{"compound": "Al5PNAsSb2", "space_group": "Cm", "method": "HSE06", "theoretical E_gap [eV]": 0.0}
{"compound": "SrIr₂In₂", "space_group": "I4/mmm, tetragonal", "method": "HSE06", "theoretical E_gap [eV]": 0.0}
{"compound": "Ni₂AuGa", "space_group": "Pmma, orthorhombic", "method": "HSE06", "theoretical E_gap [eV]": 0.0}
{"compound": "Mg3Au2In", "space_group": "Pmc21", "system": "(110) surface, 11.9 Å film", "method": "HSE06", "theoretical E_gap [eV]": 0.0}